{"formula": "ZrCp(NMe2)3 adsorbed on bare Pd(111)", "case": "coverage 0.95 per nm², intact", "xc": "r²SCAN+rVV10", "shortest bond from adsorbate N to surface Pd [Å]": 2.15, "largest change in Zr-N bond length on adsorption [Å]": 0.133, "largest change in Zr-C bond length on adsorption [Å]": 0.083, "largest change in C-N bond length on adsorption [Å]": 0.022}